DFT results

Q: What does r2SCAN give for NaLi3Sn2O6 in P1 (remark: doubtful)?
A: The hole effective mass (harmonic mean over directions) is 2.296 mₑ.

Q: What does rSCAN give for tetragonal Ca2MgF6 in I4/mmm, no. 139?
A: The hole effective mass (harmonic mean over directions) is 2.762 mₑ.

Q: What does optB86b-vdW give for triclinic ordered CsSbS0.5TeSe0.5 in P1, no. 1?
A: The hole effective mass (harmonic mean over directions) is 1.312 mₑ.

Q: What does r2SCAN give for tetragonal ordered HfRhAs0.5P0.5 in P-4m2, no. 115?
A: The hole effective mass (harmonic mean over directions) is 0.273 mₑ.

Q: What does HLE16 give for trigonal InGa5P3As3 in P3m1, no. 156?
A: The hole effective mass (harmonic mean over directions) is 0.303 mₑ.

Q: What does PBEsol give for Rb2CaCdAs2 in P-4m2?
A: The hole effective mass (harmonic mean over directions) is 0.709 mₑ, the Voigt–Reuss–Hill shear modulus is 14.89 GPa, the Young's modulus (Voigt–Reuss–Hill average) is 37.39 GPa, the C11 is 55.23 GPa and the C12 is 12.61 GPa.

Q: What does mBJ give for tetragonal CaSnN2 in P4/nmm, no. 129 (remark: doubtful)?
A: The hole effective mass (harmonic mean over directions) is 0.731 mₑ.

Q: What does r2SCAN give for rhombohedral Zn2ScAl3O8 in R-3m, no. 166?
A: The hole effective mass (harmonic mean over directions) is 1.331 mₑ.

Q: What does PBEsol give for rhombohedral LiK2BiCl6 in R3, no. 146?
A: The hole effective mass (harmonic mean over directions) is 1.987 mₑ, the Voigt–Reuss–Hill shear modulus is 6.54 GPa, the Young's modulus (Voigt–Reuss–Hill average) is 17.69 GPa, the C11 is 35.50 GPa and the C12 is 21.28 GPa.

Task: estimate the WC result for tetragonal ZnHfN2 in I-42d, no. 122 (remark: doubtful).
Answer: hole effective mass (harmonic mean over directions) 1.374 mₑ

Task: estimate the r2SCAN+D3(BJ) result for InAlGa2TeSe3 in Cm.
Answer: hole effective mass (harmonic mean over directions) 0.337 mₑ, highest Γ-point phonon frequency of the simulation cell 377.8 1/cm and alloy formation enthalpy from the Cm parent compounds InGa3TeSe3 and InAl3TeSe3 -4.642 meV per atom

Q: What does vdW-DF3-opt2 give for NaZnSeH in R-3m?
A: The hole effective mass (harmonic mean over directions) is 0.581 mₑ.

Q: What does r2SCAN give for monoclinic CdZn5STe2Se3 in Cm, no. 8?
A: The hole effective mass (harmonic mean over directions) is 0.318 mₑ, the highest Γ-point phonon frequency of the simulation cell is 297.7 1/cm and the alloy formation enthalpy from the Cm parent compounds CdZn5SSe5 and CdZn5STe5 is 12.91 meV per atom.

Task: estimate the r2SCAN+D3(BJ) result for tetragonal ordered Sr0.5Ca0.5S3 in P-4, no. 81.
Answer: hole effective mass (harmonic mean over directions) 1.301 mₑ, highest Γ-point phonon frequency of the simulation cell 468.5 1/cm and alloy formation enthalpy from the P-421m parent compounds SrS3 and CaS3 1.714 meV per atom

Q: What does r2SCAN give for Ag2MnSnS4 in I-42m (remark: doubtful)?
A: The hole effective mass (harmonic mean over directions) is 1.439 mₑ.

Q: What does r2SCAN give for trigonal Na3HF2 in P-3m1, no. 164 (remark: doubtful)?
A: The hole effective mass (harmonic mean over directions) is 1.873 mₑ.

Q: What does SCAN give for tetragonal ordered Mg0.2Zn0.8S in I-4m2, no. 119?
A: The hole effective mass (harmonic mean over directions) is 0.489 mₑ.

Task: estimate the r2SCAN result for CdZn4S3Se2 in R3m.
Answer: hole effective mass (harmonic mean over directions) 0.412 mₑ

Q: What does TASK give for rhombohedral InGa5AlP7 in R3m, no. 160?
A: The hole effective mass (harmonic mean over directions) is 0.385 mₑ.

Q: What does PBEsol give for orthorhombic ordered K0.75Rb0.25F in Cmmm, no. 65 (remark: doubtful)?
A: The hole effective mass (harmonic mean over directions) is 3.210 mₑ.

Q: What does r2SCAN+D4 give for hexagonal CaZn2O3 in P63mc, no. 186?
A: The hole effective mass (harmonic mean over directions) is 1.165 mₑ.

Q: What does r2SCAN give for Rb5Li3O4 in P-43m (remark: doubtful)?
A: The hole effective mass (harmonic mean over directions) is 4.656 mₑ.

Task: estimate the TPSS result for rhombohedral NaYSSe in R3m, no. 160.
Answer: hole effective mass (harmonic mean over directions) 0.544 mₑ

Task: estimate the PBEsol result for Cs3Rb3H3Br2Cl in Cm (remark: doubtful).
Answer: hole effective mass (harmonic mean over directions) 5.645 mₑ

Task: estimate the LDA result for trigonal Pb2MnI6 in P-31m, no. 162 (remark: doubtful).
Answer: hole effective mass (harmonic mean over directions) 0.933 mₑ

Q: What does r2SCAN+D3(BJ) give for Cd4HgTe5 in R3m?
A: The hole effective mass (harmonic mean over directions) is 0.151 mₑ.

Task: estimate the r2SCAN result for trigonal B3PAsSb in P3m1, no. 156.
Answer: hole effective mass (harmonic mean over directions) 0.236 mₑ

Q: What does EV93 give for monoclinic ordered LiTlS0.5Te1.5 in C2, no. 5?
A: The hole effective mass (harmonic mean over directions) is 0.340 mₑ.

Q: What does PBEsol give for Mg3CdO4 in P-43m?
A: The hole effective mass (harmonic mean over directions) is 1.469 mₑ, the Voigt–Reuss–Hill shear modulus is 36.95 GPa, the Young's modulus (Voigt–Reuss–Hill average) is 100.1 GPa, the C11 is 138.0 GPa and the C12 is 103.5 GPa.

Task: estimate the rVV10 result for Zr2S3Se in C2/m.
Answer: hole effective mass (harmonic mean over directions) 0.334 mₑ, Voigt–Reuss–Hill shear modulus 15.52 GPa, Young's modulus (Voigt–Reuss–Hill average) 40.63 GPa and Poisson's ratio ν_H in the Hill approximation 0.309

Task: estimate the r2SCAN result for tetragonal YIn2AlN4 in I-4, no. 82 (remark: doubtful).
Answer: hole effective mass (harmonic mean over directions) 2.127 mₑ

Q: What does MS2 give for AuSnAs in R3m?
A: The hole effective mass (harmonic mean over directions) is 0.248 mₑ.